First-principles data

| formula | system | functional | remark | result |
|---|---|---|---|---|
| Ni/o-Hf0.5Zr0.5O2/Ni stack in short circuit ((001)-oriented Pca2_1 film, (110)-oriented metal) | idealized single-domain stack with sharp interfaces, ordered alloy film of 8 cation planes, its in-plane lattice imposed on cubic close-packed Ni, polarization taken as the change from cubic fluorite | r²SCAN+rVV10 | not checked against measurements | out-of-plane electric field in the film (negative if it opposes the polarization) 5.4 MV/cm |
| amorphous In-Zn oxide (In:Zn = 5:1) | In atom (bonded to 5 O and 1 H; to 5 O without the defect; 2.00 Å from the defect) at an O vacancy with one H 4.1 Å away (charge +1; as H on metal; the missing O was bonded to 4 In; the metals nearest to the vacant site are In at 2.2 Å, In at 2.3 Å, In at 2.5 Å, In at 2.7 Å and Zn at 2.9 Å) | HSE06 on r²SCAN geometries | such values missed their lab check, which had only other elements; a learned potential made the glass | quadrupole coupling C_Q of ¹¹⁵In -64 MHz |